First-principles data

YIn5N6 (P-3m1)
functional: GGA-PBEsol
effective mass of electrons: 0.10 m0